Task: estimate the DFT-PBE result for YCu$_{6}$Al$_{6}$ (space group Immm, no. 71).
Answer: energy of formation -0.36 eV per atom

Task: estimate the MS2 result for Li4WO4 (space group I4/m) (remark: doubtful: it includes the strain energy of another functional's geometry).
Answer: energy of formation -2.03 eV per atom

Task: estimate the MACE-MPA-0+D3(BJ) (machine-learned potential) result for Sc2InGaO6 (space group P-6m2).
Answer: energy of formation -2.76 eV per atom

Task: estimate the DFT (LDA) result for ordered AlTe$_{0.5}$Se$_{0.5}$ (space group R3m, no. 160).
Answer: energy of formation -0.51 eV per atom

Task: estimate the DFT-PBEsol result for Pb$_{2}$TiNbO$_{6}$ (space group P4/mmm, no. 123).
Answer: energy of formation -2.24 eV per atom

Q: What does DFT (r2SCAN) give for LuYAl2O6 (space group Fm-3m)?
A: The energy of formation is -3.43 eV per atom.

Q: What does DFT-PBEsol give for Ti2NbVN4 (space group C2/m)?
A: The energy of formation is -1.58 eV per atom.

Q: What does DFT (r2SCAN) give for LiNiZn$_{2}$ (space group Fm$\bar{3}$m, no. 225) (remark: doubtful: it includes the strain energy of another functional's geometry)?
A: The energy of formation is -0.22 eV per atom.

Task: estimate the WC result for PbMgSeTe (space group P3m1, no. 156) (remark: doubtful: it includes the strain energy of another functional's geometry).
Answer: energy of formation -0.60 eV per atom

Q: What does rev-vdW-DF2 give for VZrCN (space group R3m, no. 160) (remark: doubtful: it includes the strain energy of another functional's geometry)?
A: The energy of formation is -1.13 eV per atom.

Q: What does PET-OMAD-S (machine-learned potential) give for Ag6CSe (space group P-6m2)?
A: The energy of formation is 0.68 eV per atom.

Q: What does PBE+U give for KCr$_{3}$Mn$_{4}$O$_{12}$ (space group Im$\bar{3}$, no. 204)?
A: The energy of formation is -1.94 eV per atom.